| crystal | symmetry | theory | inverse screening length [Å⁻¹] |
|---|---|---|---|
| tetragonal MgCdZn₂Te₄ | I4̄, tetragonal | a fit to the RPA's screening (on r2SCAN's bands) | 1.13 |
| tetragonal LaAg₅F₈ | I4̄m2, tetragonal | a fit to the RPA's screening (on r2SCAN's bands) | 1.40 |
| chalcopyrite CdSnP₂ | - | a fit to the RPA's screening (on r2SCAN's bands) | 1.19 |
| monoclinic Mg₃Mo₂O₉ | P2₁/m, monoclinic | a fit to the RPA's screening (on r2SCAN's bands) | 1.31 |